DFT results

PBEsol gives the (1 1 0) Co4Ir5 surface (I4/mmm) (11.0 Å film) (remark: not the ground state) a surface formation energy of 3.2 J m-2.

PBEsol gives the (0 1 0) Al2BAs3 surface (Imm2) (5.7 Å film) a surface formation energy of 1.1 J m-2.